[rev-vdW-DF2] 6R-PbI2 (R-3m): net magnetic moment μ = 0.00 μB per atom
[DFT (LDA)] orthorhombic EuOsB4 (Cmmm): inverse absorption coefficient α⁻¹ at 30.4 nm from time-dependent density functional theory = 23.6 nm, inverse absorption coefficient α⁻¹ at 58.4 nm from time-dependent density functional theory = 8.6 nm, R(30.4 nm) from TDDFT = 1.91 %, R(58.4 nm) from TDDFT = 14.7 %
[DFT (r2SCAN)] orthorhombic Y2Th2FeC3 (Immm): volume = 19.5 Å³ per atom
[DFT (r2SCAN)] monoclinic KFeSe2 (C2/m): volume = 28.8 Å³ per atom